compound  system  method  remark  closest bonding distance of adsorbate Si to surface W [Å]
SiF4 adsorbed on bare W(110)  coverage 0.88 per nm², intact  vdW-DF2  partly dissociated, with a bond stretched by over 18%; at best metastable, as a reacted form is lower in r2SCAN+rVV10  2.61